First-principles data

According to r2SCAN+U, trigonal Cs2WF6 [P-3m1, #164] has a density-of-states mass of conduction electrons of 7.7 m₀, a N_C (300 K) of 5.4e+20 per cm³, an energy difference from the first conduction band to the next with the same spin of 2.22 eV, a ΔE from CBM to opposite-spin CBM of 0.89 eV, an effective mass of holes of 33 m₀ and a valence-band density-of-states effective mass of 17 m₀.
According to DFT-r2SCAN, tetragonal Heusler Rh2MnSb has a ρλ along the worst axis of 23.8 ×10⁻¹⁶ Ω m² and a degree of spin polarization of the current of 29 %.